HfWNbC3 [P3m1] by PBE → c-axis resistivity–mean free path product 12.72 10⁻¹⁶ Ω m²
Ti2VCN2 [P3m1] by PBE → c-axis resistivity–mean free path product 10.26 10⁻¹⁶ Ω m²
AlB2-type HfB2 by PBE → c-axis resistivity–mean free path product 23.06 10⁻¹⁶ Ω m²
Co2HfSi2 [I4/mmm, no. 139] by PBE → c-axis resistivity–mean free path product 8.271 10⁻¹⁶ Ω m²
NiAl [P63/mmc] by PBEsol → c-axis resistivity–mean free path product 6.869 10⁻¹⁶ Ω m²
SrPd2As2 [I4/mmm, no. 139] by PBE → c-axis resistivity–mean free path product 10.28 10⁻¹⁶ Ω m²
CaCu2Si2 [I4/mmm, no. 139] by PBEsol → c-axis resistivity–mean free path product 9.610 10⁻¹⁶ Ω m²
AgCuAl2 [R3m] by PBE → c-axis resistivity–mean free path product 10.33 10⁻¹⁶ Ω m²
Cu2SnPd [P-6m2, no. 187] by PBE → c-axis resistivity–mean free path product 9.294 10⁻¹⁶ Ω m²
Ti [P6/mmm], at 12 GPa by PBE → c-axis resistivity–mean free path product 12.74 10⁻¹⁶ Ω m²
AgGa [R-3m, no. 166] by PBEsol → c-axis resistivity–mean free path product 10.18 10⁻¹⁶ Ω m²
Cu2KSe2 [I4/mmm, no. 139] by PBEsol → c-axis resistivity–mean free path product 96.44 10⁻¹⁶ Ω m²
WNbSi4 [P4/mmm, no. 123] by PBEsol → c-axis resistivity–mean free path product 55.02 10⁻¹⁶ Ω m²
CaPd2Si2 [I4/mmm] by PBEsol → c-axis resistivity–mean free path product 11.74 10⁻¹⁶ Ω m²
RuRhNiAl3 [P4mm, no. 99] by PBE → c-axis resistivity–mean free path product 25.82 10⁻¹⁶ Ω m²
BaRh2P2 [I4/mmm] by PBE → c-axis resistivity–mean free path product 17.00 10⁻¹⁶ Ω m²